## amorphous Ta2O5, reaction Ta-O + HBr → Ta-Br + H-O of one molecule with one Ta-O bond, at one 2.01 Å bond picked for a low transition state, with the attacked Ta bonded to 5 O, and the leaving O to 3 Ta at angles of 100° and 141° to the bond, in the product
r2SCAN+rVV10 results
remark: a learned potential made the glass; the attacked bond doesn't fully break
Bader charge on the attacked Ta atom: 2.87 e
Bader charge on the leaving O atom: -1.33 e
atoms-in-molecules (AIM) net charge of the molecule's bromine: -0.52 e
transferred-H Bader charge: 0.62 e

## 2×2 Al-adatom reconstruction of clean AlN(0001), neutral As atom on N's site, simulation box cross-sectional area: 1.00 nm2
r2SCAN+rVV10 results
mean length of the As atom's bonds to the host (in the sixth atomic layer): 2.38 Å

## Co (P63/mmc), in shear on (11-22) along [11-2-3], other stresses relaxed
RPBE results
remark: the same calculation in PBEsol missed its lab check; the functionals may not fail in the same way
ideal shear strength τ_max (first peak of true stress vs. strain): 7.84 GPa

## α-cristobalite SiO2(101) with 4.9 single silanols per nm², reaction O-B(NMe2)2* + H2O → O-B(NMe2)(OH)* + HNMe2 (co-reactant's ligand exchange; following O-H* + B(NMe2)3 → O-B(NMe2)2* + HNMe2; the grafted B is bonded to one O of the surface), 1.63 nm² cell
r2SCAN+rVV10 results
zero-point energy correction to the activation barrier from the adsorbed state: -0.03 eV
ZPE(TS) − ZPE(separated reactants): 0.08 eV
zero-point vibrational energy (ZPVE) correction to the adsorption energy prior to reaction: 0.10 eV
vibrational zero-point energy of the separated products relative to the separated reactants: 0.06 eV

## substitutional magnesium (Mg_Ga) near the interface in an amorphous HfO2-on-InGa3Zn2O8 stack, both layers amorphous, a-InGa3Zn2O8 side of interface 1, d = 2.9 Å
TASK results
remark: one site in one model; involves a charge at which the stack's own anions bond to each other; the same calculation in HSE06 missed its lab check
(+1/0) charge transition level above the VBM of amorphous InGa3Zn2O8: 0.04 eV

## H/Cu(111) at a coverage of 18.2 atoms/nm², recoil ejection of Cu from the surface, Cu kicked along the outward surface normal with 5.688 eV, bonded by 9 Cu-Cu and 3 Cu-H bonds, 0.85 Å beneath the topmost atom, 0.66 nm² supercell, T = 0 K, single trajectory
r2SCAN molecular dynamics results
upward displacement of the Cu atom at 13.95 fs: 0.57 Å
upward displacement of the Cu atom at 24.95 fs: 1.01 Å
upward displacement of the Cu atom at 38.15 fs: 1.50 Å
upward displacement of the Cu atom at 53.55 fs: 2.03 Å
upward displacement of the Cu atom at 71.15 fs: 2.53 Å
upward displacement of the Cu atom at 93.15 fs: 3.01 Å

## reaction Ru(Me-amd)2(CO)2* → Ru(Me-amd)2(CO)* + CO* on Al-terminated RuAl(100) precovered with 1.9 Me-amd per nm², 1.61 nm² cell, Me-amd: N,N'-dimethylacetamidinate
rev-vdW-DF2 results
remark: this method missed its lab check on clean surfaces' barriers; DFT didn't follow the whole path
transition-state energy relative to the adsorbed reactant: 0.83 eV
transition-state destabilisation relative to the clean surface, both energies referenced to the gas (positive = less stable): 0.16 eV

## Nb (Im-3m), interstitial S at the 1/2⟨111⟩ edge dislocation, Burgers vector 1/2⟨111⟩, line along ⟨112⟩, glide plane (110), one defect per 8.0 Å of line
DFT-PBEsol results
dNN(S) at the dislocation core: 2.33 Å
Löwdin charge on S at the dislocation core: 0.06 e
distance of the lowest-energy site from the dislocation core centre: 1.5 Å
excess Voronoi volume of the lowest-energy site, evaluated in the undecorated dislocation core: 4.8 %

## surface reaction SiHCl3_ad → SiCl3_ad + H_ad on Si-terminated TaSi2(10-12) in the presence of 15.7 coadsorbed F per nm², slab area 1.53 × 10⁻¹⁴ cm² per cell
harmonic transition-state theory on optB88-vdW//rev-vdW-DF2 results
remark: the same calculation in rev-vdW-DF2 missed its lab check on clean surfaces' barriers; the layer has a lower arrangement that the search missed; the surface itself rearranges; counts from the reactant's rearranged layer; the top may be too high, as its layer is in a higher form than the reactant's; the search may have missed a lower arrangement of the layer; may include a further rebuilding of the surface; may be too fast, as any rise to the separated fragments isn't counted
log10 of the reactive uptake coefficient at 300 °C, excluding site blocking by the layer: -16.2

## baddeleyite (ZrO2), germanium-magnesium pair (Ge_Zr–Mg_Zr), charge -1, spin 1/2, about C1 symmetry, nucleus: O with 1 Ge at 1.85 Å and 1 Zr at 2.16 Å, with the most spin
PBEsol on HSE06 geometries results
remark: this charge is never the stable one
Fermi contact hyperfine coupling a_iso of ¹⁷O: -33.8 MHz
axial component of the ¹⁷O hyperfine tensor, (A∥ − A_iso)/2: -80.2 MHz
electric quadrupole interaction constant eQV_zz/h of O-17: 8.10 MHz
local spin population from Voronoi analysis: 0.519 electrons

## the third transition state in the aqueous cleavage of the Si-N bond of SiF3-NHBH2 (a cluster model of SiBN) by water, 3 further explicit waters, in pure water, associative path; at this point: Si-N breaks
B3LYP-D4/C-PCM results
r(Si–N_leaving): 2.225 Å
imaginary-mode frequency νi (magnitude): 148 cm⁻¹

## NiGa (Pm-3m), cleavage fracture on (110) planes, separated between two adjacent mixed Ni–Ga layers, originally 2.03 Å apart
DFT-r2SCAN results
unrelaxed separation energy at an opening displacement of 0.15 Å: 0.105 J m-2
unrelaxed separation energy at an opening displacement of 0.3 Å: 0.351 J m-2
unrelaxed separation energy at an opening displacement of 0.45 Å: 0.650 J m-2
unrelaxed separation energy at an opening displacement of 0.6 Å: 0.956 J m-2
unrelaxed separation energy at an opening displacement of 0.8 Å: 1.332 J m-2
unrelaxed separation energy at an opening displacement of 1.05 Å: 1.719 J m-2

## *H2O + *I → *HI + *OH on NiSi(010) (Ni/Si-terminated, cell axes b < a < c)
rev-vdW-DF2 results
remark: not checked against measurements
ΔrE for separately adsorbed species: 0.55 eV

## Al (Fm-3m), cleavage through a sheet of interstitial B in the (111) plane, 3.63 B per nm² or 1 per 4 primitive cells of the plane, neutral cell, cut between atomic planes 2.30 Å apart
DFT-r2SCAN results
unrelaxed separation energy at an opening displacement of 2.2 Å: 2.102 J m-2
rigid separation energy in the large-separation limit: 2.400 J m-2

## MoCp2 adsorbed on Si-terminated hexagonal MoSi2(10-11)
RPBE//rev-vdW-DF2 results
remark: the same calculation in rev-vdW-DF2 missed its lab check; the surface itself rearranges
formation energy relative to Mo(s), CH4(g) and H2(g): 12.77 eV

## HfZrO4 (Pc), lanthanum-scandium pair (La_Zr–Sc_Hf), polar orthorhombic phase, Hf and Zr in alternate (001) planes, charge -1, spin 1/2, about C1 symmetry, nucleus: La with 8 O at 2.30 to 2.93 Å, part of the defect, 2.31 Å from the atom with the most spin
DD-PBE0 on HSE06 geometries results
remark: this charge is never the stable one
local spin population from Voronoi analysis: 0.033 electrons